DFT results

non-crystalline SiO2 carrying 4.1 OH per nm² of surface, Si atom (in SiH2; bonded to 2 H, and to O and Si of the surface) of reacted SiH2 (inserted into a surface Si-O bond), surface coverage 0.69 nm⁻² by r2SCAN on r2SCAN+rVV10 geometries (remark: one small patch, and a learned potential made the glass; the surface is metastable, as it has a lower form; other products may be lower) => Bader charge on Si in the ground state 2.15 e, Bader charge on Si in the core-hole state, including the charge of the hole 1.27 e, gain in QTAIM electron population of the adsorbate due to the core hole (exaggerates the charge transfer) 1.01
NH2- and NH-covered beta-phase Si3N4(0001) (6.0 and 6.0 per nm², respectively), Si atom (in Cl5Si2; bonded to 3 Cl and Si) of the adsorbed product of the step N-H* + Si2Cl6 → N-Si(SiCl3)Cl2* + HCl (SiCl3 = trichlorosilyl), surface coverage 0.67 nm⁻² by r2SCAN on r2SCAN+rVV10 geometries (remark: the product may have lower forms) => Bader charge on Si in the ground state 2.00 e, Bader charge on Si in the core-hole state, including the charge of the hole 1.35 e, gain in QTAIM electron population of the adsorbate due to the core hole (exaggerates the charge transfer) 0.14
adsorbate-free (111) surface of CoSi2 with Si/Co/Si as its top three atomic layers, surface Si atom (bonded to 3 Co and Si, and to N of the adsorbate; 0.1 Å above the adsorbate-free surface's top heavy atom; one of 2 alike) beside intact adsorbed ZrCp(NMe2)3, surface coverage 0.91 nm⁻² by r2SCAN on r2SCAN+rVV10 geometries => Bader charge on Si in the ground state 0.94 e, Bader charge on Si in the core-hole state, including the charge of the hole 0.07 e
Si(110), with one H on each top Si atom, surface Si atom (bonded to 3 Si, and to O of the adsorbate; level with the adsorbate-free surface's top heavy atom) beside reacted MoO2Cl2 (turned into Cl2HMoO2 (with H from the slab, on Si)), coverage 0.80 per nm² by r2SCAN on r2SCAN+rVV10 geometries (remark: other products may be lower) => Bader charge on Si in the ground state 0.62 e, Bader charge on Si in the core-hole state, including the charge of the hole -0.35 e